Calculated properties

| Formula | Symmetry | Method | Computed band gap [eV] |
|---|---|---|---|
| In1 Sb1 Se2 | P3m1 | AM05 | 0.58 |